DFT results

| Crystal | Space group | System | Functional | Result | expt. |
|---|---|---|---|---|---|
| niobia (Nb2O5) | Cmmm | +1.2% uniaxial strain along [100] | HSE06@PBE | computed band gap 3.36 eV | Nb2O5 (phase not stated): band gap 3.4 eV (n-type) |
| Ti2CuAl | Pmmm | - | PBEsol | volume 14.7 Å³/atom | - |